compound & symmetry & case & method & remark & result \\
\hline
Cd$_2$ZnSeTe$_2$ & I-4m2, tetragonal & - & optB88-vdW & - & E$_f$ -0.49 eV/atom \\
1T-PtTe$_2$ & - & point defect $\mathrm{Hf_{Pt}}$, 1/9 substitution & DFT-PBEsol & - & D(E) averaged from about 0.4 eV below to about 0.4 eV above E$_F$ 0.385 states/eV per atom \\
Rh$_8$Ni$_6$SnGe & Cmmm, orthorhombic & - & MACE-MPA-0 (machine-learned potential) & - & bulk modulus K 211 GPa \\
Ta5Nb3Si6 & Amm2 & - & DFT-PBEsol & - & D(E) averaged from about 0.4 eV below to about 0.4 eV above E$_F$ 0.523 states/eV per atom; enthalpy of mixing ΔH$_{mix}$ from the I4/mmm end members Nb$_4$Si$_3$ and Ta$_4$Si$_3$ -0.132 meV atom⁻¹ \\
MnCu$_2$Zn$_6$(010) slab & C2/m, monoclinic & 3.8 Å slab & HSE12 & not the ground state & D(E) averaged from about 0.2 eV below to about 0.2 eV above E$_F$ 0.306 states/eV per atom; maximum local spin moment 4.387 μ_B \\
Ti$_2$C & I4$_1$/amd, tetragonal & point defect $\mathrm{Ga_{Ti}}$, 1/16 substitution & DFT (LDA) & - & D(E) averaged from about 0.4 eV below to about 0.4 eV above E$_F$ 0.606 states/eV per atom \\
In$_2$Ga$_3$AlSb$_6$ & P-4m2, tetragonal & point defect $\mathrm{Ge_{Sb}}$ (site 1 of 3), 1/12 substitution & BEEF-vdW & - & energy of substitution 0.71 eV \\
Sn3GeO8 & Immm & neutral Ge-on-Sn antisite (site 1 of 2), 24-atom cell & DFT-r2SCAN & - & average outward movement of the atoms coordinating the defect site -0.098 Å; largest host-atom relaxation distance 0.110 Å \\
La$_4$As$_2$TeS(110) slab & Imma, orthorhombic & 15.3 Å slab & DFT-r2SCAN & - & average nearest-neighbor distance 2.999 Å; distance between the top and bottom atomic planes of the slab 13.08 Å; shortest interatomic distance 2.871 Å \\
Ca$_2$Rh$_2$SiGeN$_2$ & P2$_1$/m, monoclinic & - & DFT-HSE06 & - & D(E) averaged from about 0.4 eV below to about 0.4 eV above E$_F$ 0.138 states/eV per atom \\
CoAg$_3$C$_6$N$_6$ & P-31m, trigonal & point defect $\mathrm{N_{C}}^{0}$, calculated in a cell of 32 atoms & DFT-PBEsol & - & total spin magnetic moment of the cell 1 μ_B; maximum local spin moment 0.480 μ_B \\
TiNiGe$_2$ & P4/nmm, tetragonal & - & MACE-MPA-0 (machine-learned potential) & - & E$_f$ -0.43 eV/atom \\
SrGeF$_6$(110) slab & Fm-3m, cubic & 8.9 Å slab & WC & - & electron affinity χ 3.06 eV \\
BaPdO3 & C2/m & (010) surface, 5.6 Å film & DFT-r2SCAN & - & ionization potential (IP) 4.79 eV \\
WIr2Al & - & (110) film, about 10 Å thick, with Cu for the outermost Al & DFT-r2SCAN & - & vacuum work function 5.01 eV \\
Cu$_6$SnO$_8$ & Fm-3m, cubic & point defect $\mathrm{O_{i}}^{0}$, 30-atom cell, chemical potentials of the pure elements & MS-B86bl & doubtful: it includes the strain energy of another functional's geometry & defect formation enthalpy ΔH$_f$ 0.84 eV \\